Computed values

When the reaction [C5H9O2]* + HfCl4 → Cl* + [C5H9O2]HfCl3 at a full inhibitor layer of pivalic acid (bound by tBuCOOH + OH* → C5H9O2* + H2O; 2.8 per nm²) on a-SiO2 with an OH site density of 4.1 sites/nm² (supercell area of 1.45 nm²) is calculated with rev-vdW-DF2//r2SCAN+rVV10 (remark: not checked against measurements; a higher saddle may lie on the way; one patch of a glass that a learned potential made; the slab has a lower form), the apparent barrier (transition state vs. separated reactants) is 0.24 eV and the ΔE‡ (from the adsorbed state) is 1.03 eV.
When the aqueous oxidation of the Ge-Si bond of Ge(SiH3)(OH)2-SiH3 (a cluster model of SiGe) by HO2⁻ (1 further explicit water, etchant at 1 mol/L, multistep oxidation) is calculated with LC-ωPBE-D3(BJ)/SMD//B3LYP-D4 (remark: this method missed its lab check; with so few waters the separated reactants lie too high, so the etchant seems too reactive; ωB97M-V's barriers for Ge and SiGe are far above those from measured etch rates), the effective activation Gibbs energy at 25 °C (maximum rise above the lowest preceding minimum, reactants included) is 49.9 kJ/mol and the decadic logarithm of the Eyring–Polanyi rate per bond in s⁻¹ at 25 °C with etchant at 1 mol dm⁻³ is 4.0.
We ran LAK ΔSCF on r2SCAN geometries on an O atom (neighbours Ga at 1.83 Å (which has 4 O), Zn at 1.91 Å (4 O), In at 2.13 Å (5 O); 3.3 Å from the defect) at an O vacancy holding one H (charge -1; as H on metal; the missing O was bonded to 1 Ga and 2 Zn; nearest metals Ga at 1.6 Å, Zn at 2.4 Å, Zn at 2.8 Å, Zn at 3.3 Å and Ga at 3.3 Å) in low-density amorphous InGaZnO4 (5.53 g/cm³) (remark: not checked against measurements; a learned potential made the glass; metals trap two of the electrons, and in HSE06 such forms are almost never as stable as charge +1; without the cell's charged background, about 0.2 eV higher per unit of positive charge) and found that its core-electron binding energy shift ΔCEBE of O 1s from the O mean in the defect-free film is -0.54 eV.
When the AsH2⁺ + O + 2e⁻ channel in electron ionization of gaseous As(O)H2 is calculated with B2GP-PLYP-D3(BJ)//ωB97X-D3(BJ) (remark: not checked against measurements), the thermodynamic threshold (T = 0 K) is 12.51 eV.
We ran LDA on cubic rocksalt (B1) Ga0.75Sc0.25N with 12.5% yttrium substitution on the cation sublattice (stress-free, Ga30Sc12Y6N48 SQS supercell, one configuration) (remark: not checked against measurements) and found that its unit-cell parameter a is 4.364 Å.
We ran ωB97M-V//ωB97X-D3(BJ) on the product complex for the gas-phase ligand-exchange reaction AlCl3 + Al(C2H5)3 → Al(C2H5)Cl2 + Al(C2H5)2Cl (in the singlet electronic state) (remark: not checked against measurements) and found that its enthalpy relative to the separated reactants at 298 K is -168.0 kJ/mol.
When an unsupported 4-cation-layer ZrO2 (211) slab cleaved from the antipolar Pbca phase (indices based on a 10.1 × 5.3 × 5.1 Å unit cell, bare surfaces) is calculated with r2SCAN+rVV10 (remark: the same calculation in HSE06 missed its lab check; the k-mesh can miss a band edge), the ionisation energy from the bulk band edge (mean of both faces) is 7.43 eV.
When the reaction SiMe3(NMe2) → SiMe3* + NMe2* (SiMe3(NMe2) = (dimethylamino)trimethylsilane) on bare Cu(111) surface (0.88 nm² supercell, gas pressure 10 Pa) is calculated with transition-state theory on r2SCAN+rVV10 (remark: this method missed its lab check on sticking probabilities; with estimated vibrations), the log10(ν / s⁻¹) of the reaction out of the adsorbed state at 250 °C is 13.2 and the log10 k_fwd (k_fwd in s⁻¹, adsorbed reactant) at 250 °C is -3.5.